BSb (P4/nmm) by rev-vdW-DF2 → density 6.057 g/cc, mean nearest-neighbour distance 2.207 Å, lattice parameter along the a axis 2.862 Å, c-axis lattice parameter 8.872 Å, mean B-site bond distance (CN = 12) 2.720 Å
KHgBr3 (R-3c) by PET-OMat-S (machine-learned potential) → lowest zone-center optical phonon frequency (negative if imaginary) -58.79 cm⁻¹